MgAlSiP3 (space group C2221) was studied in r2SCAN, where its elastic shear modulus equals 43 GPa and its E-modulus equals 109 GPa.
Within PBEsol, Ni2CaNaH6 (space group #225) is found to have a bulk modulus K of 97 GPa.
Ta2Zr3O11 (space group #5) was studied in r2SCAN, where its net magnetic moment μ equals 0.0 μ_B/atom.
Within r2SCAN, NbPaO5 (space group #57) is found to have a crystal density of 6.66 g/cm^3, an energy above the convex hull of competing phases of -15 meV/atom and a cohesion energy of 7.24 eV per atom.
Within r²SCAN+U, Pt2PdMnO6 (space group #65) is found to have a volume per atom of 11 Å3/atom.
Within r2SCAN, Cr2Co2Rh2Ga7 (space group R-3m) is found to have an elastic shear modulus of 73 GPa and an E-modulus of 188 GPa.
SnGe2I6 (space group #148) was studied in r²SCAN+rVV10, where its elastic shear modulus equals 9 GPa and its E-modulus equals 24 GPa.
BeB2S4 (space group #121) was studied in r2SCAN, where its crystal density equals 2.70 g/cm^3, its energy above the convex hull of competing phases equals 95 meV/atom and its cohesion energy equals 4.61 eV per atom.
Al3Co (11-20) (space group #194) (without spin polarization) was studied in r2SCAN, where its work function Φ equals 4.6 eV.
Within r²SCAN+rVV10, MgLi2Ge2Te2Se2 (space group #166) is found to have a crystal density of 4.85 g/cm^3 and a cohesion energy of 3.30 eV per atom.
Sn4As3Se (1 0 1) (space group #139) was studied in r2SCAN, where its specific surface energy equals 0.4 J m-2.
Ca4MgAl10C10 (space group P3m1) was studied in r2SCAN, where its net magnetic moment μ equals 0.0 μ_B/atom.